## Lu3Os4Si13 (space group Pm-3n), anion: Si
r2SCAN results
energy of hydrolysis to SiH4: -2.51 eV per H₂O